DD-PBE0 on HSE06 geometries gives $\mathrm{F_{O}}$–$\mathrm{Hf_{Al}}$ in θ-Al$_{2}$O$_{3}$ (charge: -1 e, spin: 1/2, sites: O (CN = 3, mean d(O–Al) = 1.83 Å) and Al (CN = 6, mean d(Al–O) = 1.93 Å), approx. symmetry: C1) a spin population summed over all Al atoms of 0.28 electrons, a spin population summed over all F atoms of 0.05 electrons, a spin population summed over all Hf atoms of 0.45 electrons and a spin population summed over all O atoms of 0.22 electrons.

PBEsol on HSE06 geometries gives Hf on Al's site next to Mg on Al's site in wurtzite AlN (space group P63mc) (charge +1, spin 1/2, about Cs symmetry) a spin population summed over all Al atoms of 0.01 electrons, a spin population summed over all Hf atoms of 0.00 electrons, a spin population summed over all Mg atoms of 0.02 electrons and a spin population summed over all N atoms of 0.96 electrons.